Computed values

Compound & Symmetry & Functional & Hole mass (harmonic mean over directions) [m_e] \\
\hline
trigonal HfSi$_2$C$_3$ & P3m1 & optB88-vdW & 2.260 \\